First-principles data

GaAlAsSb in No. 160 by PBEsol → unit-cell parameter a 4.173 Å, cell length c 20.50 Å, mass density 4.728 g/cm3, average nearest-neighbor distance ⟨d_NN⟩ 2.514 Å, shortest center-to-vertex distance in the As coordination polyhedron 2.472 Å, longest As bond length in the first coordination shell 2.519 Å